Compound; System; Method; Remark; ¹⁷O quadrupolar coupling constant C_Q [MHz]
a-InGaZnO (In:Ga:Zn = 4:1:1); "O atom (bonded to 4 In; 2.76 Å from the defect) at an O vacancy (charge +2; the missing O was bonded to 3 In; nearest metals In at 2.3 Å, In at 2.5 Å, In at 2.8 Å, In at 3.0 Å and In at 3.1 Å)"; LAK on r2SCAN geometries; "such values missed their lab check; a learned potential made the glass"; 2.92